rock-salt GeSe by DFT (PBE) → cell length a 5.654 angstrom, mass density 5.571 g cm⁻³, average nearest-neighbour interatomic distance 2.827 angstrom [measured: a = 5.73 Å (high-temperature cubic B1); GeSe (orthorhombic, Pnma): density 5.6 g/cm³ (298 K)]
orthorhombic SrPbAsBr (Pmm2) by PBE+D3(BJ) → cell length a 4.290 angstrom, b 5.124 angstrom, c-axis length 7.653 angstrom, mass density 4.439 g cm⁻³, average nearest-neighbour interatomic distance 2.873 angstrom, distance from arsenic to the closest atom in its first coordination shell 2.789 angstrom